At the GGA-PBEsol level, tetragonal intermetallic Mn₂NiZn₃ (space group P4/mmm) shows a mass per unit volume of 8.165 g/cc, a mean distance to the closest neighbouring atom of 2.534 Å, an a-axis length of 2.700 Å, a c of 10.17 Å and an average distance from the Zn site to its 12 nearest neighbors of 2.603 Å. According to GGA-PBEsol, orthorhombic aluminum gallium nitride AlGa₂N₃ (space group Cmc2₁) has a mass per unit volume of 5.217 g/cc, a mean distance to the closest neighbouring atom of 1.908 Å, an a-axis length of 9.471 Å, a lattice parameter b of 5.465 Å, a c of 5.127 Å and an average distance from the Ga site to its 4 nearest neighbors of 1.949 Å. According to r²SCAN, tetragonal intermetallic Ta₅Hf₄Ni (space group P4/mmm) has a mass per unit volume of 14.74 g/cc, a mean distance to the closest neighbouring atom of 2.858 Å, an a-axis length of 2.940 Å, a c of 21.86 Å and an average distance from the Hf site to its 8 nearest neighbors of 3.017 Å. At the GGA-PBEsol level, NbMnGaC (space group P-6m2) shows a mass per unit volume of 7.650 g/cc, a mean distance to the closest neighbouring atom of 2.188 Å, an a-axis length of 3.026 Å, a c of 12.57 Å and an average distance from the Nb site to its 3 nearest neighbors of 2.189 Å. According to r²SCAN, rhombohedral ordered In₀.₄Al₀.₆N (space group R3m) has a mass per unit volume of 5.090 g/cc, a mean distance to the closest neighbouring atom of 1.947 Å, an a-axis length of 3.257 Å, a c of 40.56 Å and an average distance from the Al site to its 4 nearest neighbors of 1.946 Å. At the r²SCAN level, tetragonal silver aluminum selenide AgAl₂Se₄ (space group P4̄2m) shows a mass per unit volume of 4.460 g/cc, a mean distance to the closest neighbouring atom of 2.432 Å, an a-axis length of 5.304 Å, a c of 6.323 Å and an average distance from the Se site to its 3 nearest neighbors of 2.474 Å. At the r²SCAN level, cubic intermetallic BaPtPb (space group P2₁3) shows a mass per unit volume of 9.291 g/cc, a mean distance to the closest neighbouring atom of 2.896 Å, an a-axis length of 7.280 Å and an average distance from the Pb site to its 3 nearest neighbors of 2.674 Å. According to r2SCAN+D3(BJ), rhombohedral tin dioxide (space group R3̄m) has a mass per unit volume of 6.409 g/cc, a mean distance to the closest neighbouring atom of 2.094 Å, an a-axis length of 3.202 Å, a c of 39.58 Å and an average distance from the O site to its 3 nearest neighbors of 2.094 Å. Experiment gives SnO2 (tetragonal, P42/mnm) a density of 6.85 g/cm³ (298 K). According to r2SCAN+rVV10, Ga2Bi2Se5 (space group P-3m1) has a mass per unit volume of 6.985 g/cc, a mean distance to the closest neighbouring atom of 2.792 Å, an a-axis length of 4.048 Å, a c of 15.95 Å and an average distance from the Ga site to its 6 nearest neighbors of 2.762 Å. At the r²SCAN level, Bi2RuScO6 (space group P4/mmm) shows a mass per unit volume of 8.555 g/cc, a mean distance to the closest neighbouring atom of 2.139 Å, an a-axis length of 5.673 Å, a c of 3.981 Å and an average distance from the Sc site to its 6 nearest neighbors of 2.035 Å. At the GGA-PBEsol level, orthorhombic nickel titanium silicide Ni₄TiSi₃ (space group Cmm2) shows a mass per unit volume of 6.552 g/cc, a mean distance to the closest neighbouring atom of 2.370 Å, an a-axis length of 5.169 Å, a lattice parameter b of 7.268 Å, a c of 4.951 Å and an average distance from the Ti site to its 10 nearest neighbors of 2.554 Å. At the r²SCAN level, Zr2TiC2 (space group P4/mbm) shows a mass per unit volume of 6.452 g/cc, a mean distance to the closest neighbouring atom of 2.317 Å, an a-axis length of 6.298 Å, a c of 3.301 Å and an average distance from the C site to its 9 nearest neighbors of 2.511 Å. According to r²SCAN, monoclinic copper bismuth oxide CuBi₂O₆ (space group C2) has a mass per unit volume of 8.263 g/cc, a mean distance to the closest neighbouring atom of 1.983 Å, an a-axis length of 10.95 Å, a lattice parameter b of 4.014 Å, a c of 5.707 Å and a conventional-cell β of 112.3 deg. At the r2SCAN+rVV10 level, orthorhombic tungsten diselenide (space group Pmn2₁) (P = 8 GPa) shows a mass per unit volume of 9.989 g/cc, a mean distance to the closest neighbouring atom of 2.518 Å and a shortest interatomic distance involving W of 2.488 Å. In the lab, WSe2 (P63/mmc) at ambient pressure shows a density of 9.2 g/cm³. According to r²SCAN, Ca2LaPO6 (space group P21/c) has a mass per unit volume of 4.697 g/cc, a mean distance to the closest neighbouring atom of 1.922 Å, an a-axis length of 5.466 Å, a lattice parameter b of 5.684 Å, a c of 9.533 Å and a conventional-cell β of 124.3 deg. At the r²SCAN level, hexagonal intermetallic Au₂Mg (space group P6₃/mmc) shows a mass per unit volume of 13.32 g/cc, a mean distance to the closest neighbouring atom of 2.719 Å, an a-axis length of 4.606 Å, a c of 5.678 Å and an average distance from the Mg site to its 11 nearest neighbors of 2.886 Å. According to r²SCAN, tetragonal hafnium nickel antimonide Hf₄NiSb (space group P4/mcc) has a mass per unit volume of 12.32 g/cc, a mean distance to the closest neighbouring atom of 2.711 Å, an a-axis length of 6.602 Å, a c of 5.530 Å and an average distance from the Sb site to its 10 nearest neighbors of 2.947 Å. According to GGA-PBEsol, orthorhombic hafnium vanadium tungsten nitride HfVW₂N₂ (space group Amm2) has a mass per unit volume of 13.95 g/cc, a mean distance to the closest neighbouring atom of 2.008 Å, an a-axis length of 2.969 Å, a lattice parameter b of 7.062 Å, a c of 7.099 Å and an average distance from the W site to its 3 nearest neighbors of 2.092 Å. At the GGA-PBEsol level, orthorhombic intermetallic La₃Fe₂Sn₇ (space group Cmmm) shows a mass per unit volume of 7.778 g/cc, a mean distance to the closest neighbouring atom of 2.768 Å, an a-axis length of 4.611 Å, a lattice parameter b of 27.26 Å, a c of 4.617 Å and an average distance from the Fe site to its 5 nearest neighbors of 2.496 Å. At the GGA-PBEsol level, IrCuAl (space group Imma) shows a mass per unit volume of 11.22 g/cc, a mean distance to the closest neighbouring atom of 2.498 Å, an a-axis length of 4.535 Å, a lattice parameter b of 5.427 Å, a c of 6.801 Å and an average distance from the Ir site to its 6 nearest neighbors of 2.540 Å. According to r²SCAN, trigonal ordered Ga₀.₅Al₀.₅N (space group P3m1) (ordered, space group P3m1, 12% unlike pairs) has a mass per unit volume of 4.746 g/cc, a mean distance to the closest neighbouring atom of 1.910 Å, an a-axis length of 3.147 Å and a c of 20.36 Å. At the r²SCAN level, hexagonal copper tin antimonide Cu₂SnSb (space group P6̄m2) shows a mass per unit volume of 8.023 g/cc, a mean distance to the closest neighbouring atom of 2.617 Å, an a-axis length of 4.171 Å, a c of 5.050 Å and an average distance from the Cu site to its 8 nearest neighbors of 2.670 Å. According to r²SCAN, orthorhombic intermetallic Ta₃NbW₂Pt₂ (space group Pmm2) has a mass per unit volume of 17.24 g/cc, a mean distance to the closest neighbouring atom of 2.760 Å, an a-axis length of 3.264 Å, a lattice parameter b of 6.601 Å, a c of 6.231 Å and an average distance from the Pt site to its 8 nearest neighbors of 2.816 Å. At the HSE level, trigonal scandium titanium tantalum oxide ScTiTaO₆ (space group P3̄1c) shows a mass per unit volume of 5.991 g/cc, a mean distance to the closest neighbouring atom of 1.979 Å, an a-axis length of 5.095 Å, a c of 9.117 Å and an average distance from the Sc site to its 6 nearest neighbors of 2.157 Å. At the GGA-PBEsol level, monoclinic barium lithium nickel fluoride BaLiNiF₆ (space group C2) shows a mass per unit volume of 4.133 g/cc, a mean distance to the closest neighbouring atom of 1.948 Å, an a-axis length of 5.280 Å, a lattice parameter b of 8.774 Å, a c of 5.498 Å and a conventional-cell β of 91.29 deg. According to rVV10, trigonal ordered SnS₁.₇₅Te₀.₂₅ (space group P3m1) has a mass per unit volume of 4.684 g/cc, a mean distance to the closest neighbouring atom of 2.704 Å, an a-axis length of 3.720 Å, a c of 24.45 Å and an average distance from the Sn site to its 6 nearest neighbors of 2.829 Å. According to r²SCAN, cubic zirconium ruthenium cobalt germanide ZrRuCoGe (space group F4̄3m) has a mass per unit volume of 9.155 g/cc, a mean distance to the closest neighbouring atom of 2.672 Å, an a-axis length of 6.171 Å and an average distance from the Ge site to its 8 nearest neighbors of 2.672 Å. At the r²SCAN level, triclinic As1 Ni1 O2 (space group P1) (AFM, alternating (110) planes) shows a mass per unit volume of 5.392 g/cc and a mean distance to the closest neighbouring atom of 1.805 Å. According to r²SCAN, hexagonal intermetallic LuGa₂ (space group P6/mmm) has a mass per unit volume of 9.264 g/cc, a mean distance to the closest neighbouring atom of 2.671 Å, an a-axis length of 4.305 Å, a c of 3.511 Å and an average distance from the Ga site to its 3 nearest neighbors of 2.485 Å. According to r²SCAN, orthorhombic intermetallic CaFeSn₂ (space group Cmcm) has a mass per unit volume of 5.605 g/cc, a mean distance to the closest neighbouring atom of 2.751 Å, an a-axis length of 4.754 Å, a lattice parameter b of 17.29 Å, a c of 4.806 Å and a mean first-shell distance ⟨R⟩ for the Sn site of 2.671 Å. According to r²SCAN, cubic zirconium nickel germanide Zr₄Ni₇Ge₆ (space group Im3̄m) has a mass per unit volume of 8.177 g/cc, a mean distance to the closest neighbouring atom of 2.529 Å, an a-axis length of 7.895 Å and a mean first-shell distance ⟨R⟩ for the Ni site of 2.456 Å. At the GGA-PBEsol level, tetragonal intermetallic Cr₂FePtNi₂ (space group P4mm) shows a mass per unit volume of 11.24 g/cc, a mean distance to the closest neighbouring atom of 2.495 Å, an a-axis length of 2.543 Å, a c of 10.79 Å and an average distance from the Cr site to its 12 nearest neighbors of 2.530 Å.